Computed values

- AlN (aluminum nitride), Au on the Al site, charge state -2: DFT (r2SCAN) (remark: rough, as an atom is too loosely held to be harmonic) radial force constant of the shortest Au–N pair 4.5 eV/Å², Au–N stretching force constant for the 2nd to 4th nearest N atoms 4.1 eV/Å²